Simulation summary

compound & space group & method & average imaginary part of the interband relative permittivity (800–2500 nm) \\
\hline
TaFeCoNi & Pmmm & DFT-r2SCAN & 27 \\